DFT results

1. initially clean Cu(110) surface with Cl at a coverage of 5.6 × 10¹⁴ cm⁻², recoil ejection of Cl from the surface, outermost surface Cl, 2-fold coordinated to Cu, one run after a 4.052 eV kick straight out along the normal, lateral cell area 0.72 nm², 0 K: r2SCAN molecular dynamics restoring force on Cl at 13.05 fs 2.22 eV/Å, restoring force on Cl at 24.71 fs 2.02 eV/Å, restoring force on Cl at 42.17 fs 1.33 eV/Å, restoring force on Cl at 64.97 fs 0.77 eV/Å, restoring force on Cl at 87.19 fs 0.34 eV/Å
2. N on Si's site with added H near the interface of Si4O5N2 on Si(001), 2.1 Å into the Si from interface 1: HSE06 (remark: one site in one model; includes a wider rearrangement of the stack; the passivant doesn't stay bonded at the defect; not checked against measurements) energy released on trapping interstitial hydrogen from 5.5 Å inside the silicon (positive if bound, Fermi energy at the silicon valence band top) 0.94 eV, hydrogen binding energy relative to its interstitial position 5.5 Å into the silicon (Fermi energy at the centre of the Si band gap, positive if favourable) 2.07 eV, binding energy Eb vs. H_i located 5.5 Å into the Si (EF at the Si CBM, positive = bound) 2.46 eV
3. amorphous gallium-zinc oxide (1:5 Ga:Zn), Zn atom (bonded to 4 O; 3.33 Å from the defect) at an O vacancy (charge +2; the missing O was bonded to 4 Zn; nearest metals Zn at 1.9 Å, Zn at 2.0 Å, Zn at 2.3 Å, Zn at 2.4 Å and Ga at 2.9 Å): r2SCAN (remark: not checked against measurements; a learned potential made the glass; without the cell's charged background, about 0.2 eV higher per unit of positive charge; with the core hole its sign may differ) initial-state Zn 1s binding energy relative to the average for zinc in the defect-free film -0.58 eV, Zn 1s BE shift (initial state only, same atom, defective minus pristine) 0.11 eV
4. Rh2 adsorbed on clean wurtzite ZnO(101̄0), lowest-energy structure found, unreacted with the surface: HSE06+D3(BJ)//r2SCAN+rVV10 (remark: the same calculation in r2SCAN+rVV10 missed its lab check; the intact adatom is only metastable; rests on an intact structure that is metastable against reacting with the surface) island binding energy per atom with respect to well-separated adatoms (> 0 if bound) 0.63 eV, energy to remove one atom from the cluster as an isolated adatom 1.26 eV